DFT results

Formula  Space group  Functional  Result
Ca10Sb2Te7  I-4m2  r²SCAN+rVV10  E_compound − E_competing phases 44 meV per atom
Au7Cu2  P-31m  r2SCAN  net magnetization 0.00 μB/atom